DFT results

When the reaction Mo(PhEt)2* → Mo(PhEt)* + PhEt* on Mo(321) precovered with 9.0 NH per nm² (1.67 nm² cell, PhEt: ethylbenzene) is calculated with r2SCAN+rVV10//rev-vdW-DF2 (remark: the same calculation in rev-vdW-DF2 missed its lab check on clean surfaces' barriers; the saddle has no imaginary mode on a rigid slab; the layer rearranges into a higher form than its reference, and a lower one may exist; the search may have missed a lower arrangement of the layer; getting through the layer probably has a higher barrier; the top lies below the separated reactants or products), the activation barrier from the adsorbed reactant is -0.22 eV and the energy of the transition state relative to the gas-phase reactant is -1.08 eV. When the dissociation of adsorbed CF4 into adsorbed CF3 and F on Rh(100) is calculated with optB88-vdW//rev-vdW-DF2 (remark: the same calculation in rev-vdW-DF2 missed its lab check; the program warned about an electronic state), the activation barrier from the adsorbed reactant is 1.70 eV and the energy of the transition state relative to the gas-phase reactant is 1.47 eV. When the reaction Ir(EtCp)(chd)* → Ir(cyclo[C(CHCH3)CHCHCHCH])(chd)* + H* on Ir(211) precovered with 1.6 (EtCp) per nm² (1.82 nm² cell, chd: 1,3-cyclohexadiene) is calculated with optB88-vdW//rev-vdW-DF2 (remark: the same calculation in rev-vdW-DF2 missed its lab check on clean surfaces' barriers; an adsorbate's ring lies on the surface, and has nearly left its metal), the activation barrier from the adsorbed reactant is 0.98 eV.